Simulation summary

Task: estimate the PBEsol result for the band of the symmetric Sn-H stretch of SnH3 bonded to Si (one mode per cell) at the reacting site after the step SnH4(g) → SnH3* + H* (at two bonded surface atoms (bare Si and bare Si)) on otherwise H-terminated Si(110) (computational cell 1.3 nm² in area) (remark: the product may have lower forms).
Answer: harmonic wavenumber 1843 cm-1

Task: estimate the PBEsol result for the band of the bend of OH bonded to Ga and W (mixed with the symmetric Ga-O stretch of OH bonded to Ga and W; the 2nd highest in wavenumber of 3 such; one mode per cell) at the reacting site after the step O-WF5* + H2O → O-WF4(OH)* + HF (earlier: WF6 binds at O-H and loses F as HF) on amorphous InGaZnO<sub>4</sub> with a surface OH density of 6.9 nm⁻² (computational cell 1.2 nm² in area) (remark: such values missed their lab check in r2SCAN+rVV10; one small patch, and a learned potential made the glass; the product may have lower forms).
Answer: harmonic wavenumber 682 cm-1

Task: estimate the r2SCAN result for a pair made of a carbon atom occupying an oxygen lattice site and a magnesium atom occupying a hafnium lattice site in HfO<sub>2</sub> in Pca2<sub>1</sub>, #29 (charge +1, at a 3-fold site of O, C1 symmetry, local vibrational mode: the 2nd highest of 2, an asymmetric O-C-O stretch) (remark: its lab check passed, but had no case like this).
Answer: harmonic wavenumber 883 cm-1, harmonic wavenumber (¹³C in place of ¹²C at the defect's C) 862 cm-1 and harmonic wavenumber (¹⁸O in place of ¹⁶O at an O 1.42 Å from the defect's C) 872 cm-1

Q: What does r2SCAN+rVV10 give for the band of the bend of CH bonded to two C and Ru (mixed with the skeletal bend at Ru bonded to 10 C; skeletal bend at CH bonded to two C and two Ru; the 6th highest in wavenumber of 6 such; one mode per cell) at the reacting site after the step RuCp2 → C10H9Ru* + H* (RuCp2 dissociates at a C-H bond of a ring) on pristine Ru(0001) slab (computational cell 1.0 nm² in area) (remark: such values missed their lab check in r2SCAN+rVV10; the product may have lower forms)?
A: The harmonic wavenumber is 804 cm-1.

Q: What does PBEsol give for the band of the Cu-O stretch of O bonded to three Cu and Hf (mixed with the symmetric Hf-O stretch of O bonded to three Cu and Hf; the higher in wavenumber of 2 such; one mode per cell) at the reacting site after the step HfCl4 → HfCl3* + Cl* on clean Cu<sub>2</sub>O(111) (computational cell 1.2 nm² in area) (remark: such values missed their lab check in r2SCAN+rVV10; another termination may be more stable; the product may have lower forms)?
A: The harmonic wavenumber is 712 cm-1.

Q: What does r2SCAN+rVV10 give for the band of the Si-N stretch of NH2 bonded to Hf and Si (the lower in wavenumber of 2 such; one mode per cell) at the reacting site after the step N-H* + N-HfCl3* → (N)2HfCl2* + HCl (earlier: HfCl4 binds at N-H and loses Cl as HCl) on (0001)-oriented β-Si<sub>3</sub>N<sub>4</sub> with 6.0 NH<sub>2</sub> and 6.0 NH surface species per nm² (computational cell 1.5 nm² in area) (remark: such values missed their lab check in r2SCAN+rVV10; the product may have lower forms; less sure, as it couples to atoms that were held)?
A: The harmonic wavenumber is 755 cm-1 and the harmonic wavenumber with D in place of H is 752 cm-1.

Q: What does r2SCAN+rVV10 give for a gain peak (mostly the antisymmetric C-H stretch of CH3 bonded to Ga) in the infrared difference spectrum (after less before, reacting groups only, field normal to the surface, 20 cm-1 line width) of the step Hf-O-H* + GaMe3 → Hf-O-GaMe2* + CH4 (earlier: HfCl4 binds at O-H and loses Cl as HCl, then H2O replaces the grafted group's Cl with OH, releasing HCl (three times)) on α-cristobalite SiO<sub>2</sub>(101) with a single-silanol density of 4.9 nm⁻² (computational cell 1.6 nm² in area) (remark: such values missed their lab check in r2SCAN+rVV10; the product may have lower forms)?
A: The harmonic wavenumber is 3111 cm-1.

Q: What does HSE06 give for N on S's site next to P on S's site in 2H-MoS2 in P63/mmc (2H polytype, at the measured lattice, charge 0, C3v symmetry, local vibrational mode: the 2nd highest of 2) (remark: the structure may be metastable in r2SCAN)?
A: The harmonic wavenumber is 563 cm-1.

Q: What does PBEsol at r2SCAN's lattice give for a pair made of a scandium atom occupying a silicon lattice site and fluorine at an interstitial site in 4H-SiC in P6<sub>3</sub>mc, #186 (4H polytype, charge -2, Cs symmetry, local vibrational mode: the 2nd highest of 4, mostly of atoms other than the defect's F)?
A: The harmonic wavenumber is 1032 cm-1.

Q: What does r2SCAN+rVV10 give for the band of the bend of OH bonded to three Al (the lower in wavenumber of 2 such; 4 modes per cell) at the reacting site before the step O-H* + HfCl4 → O-HfCl3* + HCl on hydroxylated α-Al<sub>2</sub>O<sub>3</sub>(1-102) slab bearing 4.1 terminal and 4.1 bridged OH per square nanometer of surface (computational cell 1.2 nm² in area) (remark: such values missed their lab check in r2SCAN+rVV10)?
A: The harmonic wavenumber (intensity-weighted mean) is 1109 cm-1 and the harmonic wavenumber with D in place of H is 801 cm-1.

Task: estimate the r2SCAN result for B on Ga's site next to In on Ga's site in wurtzite GaN in P63mc (charge +1, C1 symmetry, local vibrational mode: the 8th highest of 9, in a phonon gap) (remark: its lab check passed, but had no case like this).
Answer: harmonic wavenumber 419 cm-1 and harmonic wavenumber (¹⁰B in place of ¹¹B at the defect's B) 423 cm-1

Q: What does r2SCAN+rVV10 give for the band of the antisymmetric C-H stretch of CH3 bonded to Mo and Si (2 modes per cell) at the reacting site before the step F* + SiMe3* → SiMe3F (earlier: SiMe3F dissociates at its bond to F) on pristine Mo(110) slab (computational cell 1.1 nm² in area) (remark: such values missed their lab check in r2SCAN+rVV10)?
A: The harmonic wavenumber (intensity-weighted mean) is 3102 cm-1, the anharmonic wavenumber (Morse estimate) is 2972 cm-1 and the harmonic wavenumber with D in place of H is 2299 cm-1.

Q: What does PBEsol at r2SCAN's lattice give for a pair made of a fluorine atom occupying an oxygen lattice site and hydrogen at an interstitial site in wurtzite BeO in P6<sub>3</sub>mc, #186 (charge 0, Cs symmetry, local vibrational mode: the 3rd highest of 3, a bend or wag of H across its bonds to Be and Be)?
A: The harmonic wavenumber is 1220 cm-1.

Task: estimate the r2SCAN+rVV10 result for the band of the rock of CH3 bonded to N (the 2nd highest in wavenumber of 3 such; one mode per cell) at the reacting site after the step SiMe3(NMe2) → SiMe3* + NMe2* on bare W(110) (1.1 nm² cell) (remark: such values missed their lab check in r2SCAN+rVV10; the product may have lower forms).
Answer: harmonic wavenumber 1125 cm-1 and harmonic wavenumber with D in place of H 914 cm-1

Q: What does r2SCAN+rVV10 give for the band of the umbrella of CH3 bonded to C (one mode per cell) at the reacting site after the step Ru(EtCp)2 → C14H17Ru* + H* (Ru(EtCp)2 dissociates at a C-H bond of an ethyl's CH3) on pristine Ir(111) slab (computational cell 1.0 nm² in area) (remark: such values missed their lab check in r2SCAN+rVV10; the product may have lower forms)?
A: The harmonic wavenumber is 1377 cm-1.

Task: estimate the r2SCAN+rVV10 result for the band of the torsion of CH3 bonded to N (mixed with the skeletal bend at Hf bonded to Ge and three N; 3 modes per cell) at the reacting site after the step Ge-H* + Hf(NMe2)4 → Ge-Hf(NMe2)3* + HNMe2 on Ge(100)-(2×1), with one H on each dimer atom (1.3 nm² cell) (remark: the product may have lower forms).
Answer: harmonic wavenumber (as seen by a field normal to the surface) 321 cm-1 and harmonic wavenumber (as seen by a field parallel to the surface) 315 cm-1